Simulation summary

wurtzite gallium nitride, interstitial O, charge -1, spin 1/2, about Cs symmetry, nucleus: Ga with 1 O at 1.80 Å and 3 N at 1.93 to 1.94 Å, 3.13 Å from the atom with the most spin / HSE06 (remark: this charge is never the stable one; the isotropic part lacks core polarization) / ⁶⁹Ga isotropic hyperfine coupling: -33.7 MHz / axial hyperfine coupling constant b of ⁶⁹Ga (with A∥ = a + 2b): -1.43 MHz